Computed values

fluorine-on-oxygen substitutional defect in InGaZnO4 (amorphous, low density, 4.75 g/cm³), O site coordinated by one Ga (1.88 Å), one Zn (2.01 Å) and two In (2.26, 2.45 Å) in the pristine host
functional: DD-PBE0
remark: a learned potential made the glass; not checked against measurements; one site in one model
energy change on filling the oxygen vacancy from ½F2 (charge 0 before and +1 after, Fermi level at the conduction band edge, negative if favourable): -4.19 eV
energy change on filling the oxygen vacancy from ½F2 (charge +2 before and +1 after, Fermi level at the conduction band edge, negative if favourable): -5.59 eV

Cl occupying the oxygen site in amorphous 1:4:1 In-Ga-Zn oxide, oxygen position formerly bound to gallium (1.82 Å), zinc (1.96 Å) and indium (2.08 Å)
functional: HSE06 (relaxed in HSE06)
remark: a learned potential made the glass; not checked against measurements; one site in one model
energy change on filling the oxygen vacancy from ½Cl2 (charge 0 before and +1 after, Fermi level at the conduction band edge, negative if favourable): -1.11 eV
energy change on filling the oxygen vacancy from ½Cl2 (charge +2 before and +1 after, Fermi level at the conduction band edge, negative if favourable): -2.87 eV

F occupying the oxygen site in amorphous 3:1:1 In-Ga-Zn oxide, parent site O, CN = 3: Ga (1.83 Å), In (2.07 Å), In (2.20 Å)
functional: HSE06 hybrid DFT
remark: a learned potential made the glass; not checked against measurements; one site in one model
energy change on filling the oxygen vacancy from ½F2 (charge 0 before and +1 after, Fermi level at the conduction band edge, negative if favourable): -3.91 eV
energy change on filling the oxygen vacancy from ½F2 (charge +2 before and +1 after, Fermi level at the conduction band edge, negative if favourable): -4.05 eV

F-doped amorphous Ga-Zn-O (one F_O, Ga:Zn = 1:2), O site, d(O–Zn) = 1.96, 1.97, 1.99, 2.00 Å in the pristine structure
functional: HISS
remark: a learned potential made the glass; not checked against measurements; one site in one model
energy change on filling the oxygen vacancy from ½F2 (charge 0 before and +1 after, Fermi level at the conduction band edge, negative if favourable): -4.18 eV
energy change on filling the oxygen vacancy from ½F2 (charge +2 before and +1 after, Fermi level at the conduction band edge, negative if favourable): -5.50 eV

F-doped amorphous In-Ga-O (one F_O, In:Ga = 1:1), O site, original bond lengths 2.02 Å (Ga) and 2.09, 2.17, 2.33 Å (In)
functional: DD-PBE0
remark: a learned potential made the glass; not checked against measurements; one site in one model
energy change on filling the oxygen vacancy from ½F2 (charge 0 before and +1 after, Fermi level at the conduction band edge, negative if favourable): -3.26 eV
energy change on filling the oxygen vacancy from ½F2 (charge +2 before and +1 after, Fermi level at the conduction band edge, negative if favourable): -5.52 eV

F occupying the oxygen site in amorphous 10:1:1 In-Ga-Zn oxide, parent site O, CN = 3: Ga (1.84 Å), In (2.04 Å), In (2.14 Å)
functional: r2SCAN meta-GGA
remark: a learned potential made the glass; not checked against measurements; one site in one model
energy change on filling the oxygen vacancy from ½F2 (charge 0 before and +1 after, Fermi level at the conduction band edge, negative if favourable): -4.40 eV
energy change on filling the oxygen vacancy from ½F2 (charge +2 before and +1 after, Fermi level at the conduction band edge, negative if favourable): -4.00 eV

Cl-doped amorphous In-Ga-O (one Cl_O, In:Ga = 3:1), O site, d(In–O) = 2.06, 2.07, 2.10 Å in the defect-free cell
functional: HISS
remark: a learned potential made the glass; not checked against measurements; one site in one model
energy change on filling the oxygen vacancy from ½Cl2 (charge 0 before and +1 after, Fermi level at the conduction band edge, negative if favourable): -1.97 eV
energy change on filling the oxygen vacancy from ½Cl2 (charge +2 before and +1 after, Fermi level at the conduction band edge, negative if favourable): -1.90 eV

N-doped amorphous In-Zn-O (one N_O, In:Zn = 1:5), O site, d(O–Zn) = 1.96, 1.99, 2.01, 2.09 Å in the pristine structure
functional: HSE06 hybrid DFT
remark: a learned potential made the glass; not checked against measurements, and a related check on crystals missed; one site in one model
energy change on filling the oxygen vacancy from ½N2 (charge 0 before and -1 after, Fermi level at the conduction band edge, negative if favourable): 0.51 eV
energy change on filling the oxygen vacancy from ½N2 (charge +2 before and -1 after, Fermi level at the conduction band edge, negative if favourable): 1.11 eV

F occupying the oxygen site in amorphous 1:1:2 In-Ga-Zn oxide, O site, original bond lengths 1.97 Å (Zn) and 2.12, 2.17, 2.30 Å (In)
functional: HSE06 (relaxed in HSE06)
remark: a learned potential made the glass; not checked against measurements; one site in one model
energy change on filling the oxygen vacancy from ½F2 (charge 0 before and +1 after, Fermi level at the conduction band edge, negative if favourable): -3.86 eV
energy change on filling the oxygen vacancy from ½F2 (charge +2 before and +1 after, Fermi level at the conduction band edge, negative if favourable): -3.75 eV

F occupying the oxygen site in amorphous 2:3:1 In-Ga-Zn oxide, O site, originally CN = 4 with r(Ga–O) = 1.94, 2.06 Å and r(In–O) = 2.23, 2.37 Å
functional: DD-PBE0
remark: a learned potential made the glass; not checked against measurements; one site in one model
energy change on filling the oxygen vacancy from ½F2 (charge 0 before and +1 after, Fermi level at the conduction band edge, negative if favourable): -4.44 eV
energy change on filling the oxygen vacancy from ½F2 (charge +2 before and +1 after, Fermi level at the conduction band edge, negative if favourable): -5.21 eV

F occupying the oxygen site in amorphous 3:2:1 In-Ga-Zn oxide, O site coordinated by one Ga (1.91 Å), two In (2.17, 2.21 Å) and one Zn (2.24 Å) in the pristine host
functional: HISS
remark: a learned potential made the glass; not checked against measurements; one site in one model
energy change on filling the oxygen vacancy from ½F2 (charge 0 before and +1 after, Fermi level at the conduction band edge, negative if favourable): -4.96 eV
energy change on filling the oxygen vacancy from ½F2 (charge +2 before and +1 after, Fermi level at the conduction band edge, negative if favourable): -4.85 eV

N occupying the oxygen site in amorphous 1:3:2 In-Ga-Zn oxide, O site coordinated by one Ga (1.79 Å), two Zn (1.94, 2.10 Å) and one In (2.41 Å) in the pristine host
functional: HSE06 (relaxed in HSE06)
remark: a learned potential made the glass; not checked against measurements, and a related check on crystals missed; one site in one model
energy change on filling the oxygen vacancy from ½N2 (charge 0 before and -1 after, Fermi level at the conduction band edge, negative if favourable): 1.02 eV
energy change on filling the oxygen vacancy from ½N2 (charge +2 before and -1 after, Fermi level at the conduction band edge, negative if favourable): -0.66 eV